{"formula": "AlAsSe3", "sg": "C2/m, #12", "case": "neutral antisite Al on the As sublattice, 30-atom simulation cell, with respect to the elemental phases", "xc": "r2SCAN+D3(BJ)", "formation energy [eV]": -1.6}
{"formula": "Mg2Zn3S4Se", "sg": "Cm", "case": "neutral Zn vacancy (next to 4 S), 30-atom cell, from the pure elements", "xc": "WC", "remark": "doubtful: it includes the strain energy of another functional's geometry", "formation energy [eV]": 4.4}
{"formula": "ZrP2O6F2", "sg": "P-3, #147", "case": "neutral P monovacancy, 33-atom simulation cell, with respect to the elemental phases", "xc": "HSE06+D3(BJ)", "remark": "doubtful: it includes the strain energy of another functional's geometry", "formation energy [eV]": 17.8}
{"formula": "GaAuSc", "sg": "P63/mmc, #194", "case": "neutral Ga monovacancy, 36-atom simulation cell, with respect to the elemental phases", "xc": "HSE06", "remark": "doubtful: it includes the strain energy of another functional's geometry", "formation energy [eV]": 1.9}
{"formula": "ordered Sn0.25Ge0.625Si0.125", "sg": "Cm, #8", "case": "neutral Si monovacancy, 32-atom simulation cell, with respect to the elemental phases", "xc": "HSE06", "remark": "doubtful: it includes the strain energy of another functional's geometry", "formation energy [eV]": 1.9}
{"formula": "GaSeS", "sg": "P1", "case": "neutral S vacancy (3-fold site), 36-atom cell, from the pure elements", "xc": "PBEsol", "formation energy [eV]": 2.2}
{"formula": "Cd4Mg2Se3Te3", "sg": "Cm, #8", "case": "neutral Cd monovacancy (site 1 of 4), 36-atom simulation cell, with respect to the elemental phases", "xc": "r2SCAN+SOC", "remark": "doubtful: it includes the strain energy of another functional's geometry", "formation energy [eV]": 3.1}
{"formula": "Al6P2As3Sb", "sg": "Pmm2, #25", "case": "neutral antisite As on the Al sublattice (site 4 of 6), 24-atom simulation cell, with respect to the elemental phases", "xc": "r2SCAN", "formation energy [eV]": 2.8}